First-principles data

- tungsten(IV) sulfide, Cl dopant on a S site in a sheet, in-plane biaxial strain ε = -2%, substitution fraction 1/24: revPBE calculated width of the largest electronic gap close to E$_F$ 1.671 eV, calculated E$_{gap}$ (HOMO-LUMO) 0.000 eV
- (100) ordered Cd$_{0.5}$Hg$_{0.5}$S surface (#31), thickness t = 4.2 Å: PBEsol surface energy per unit area 0.27 J m-2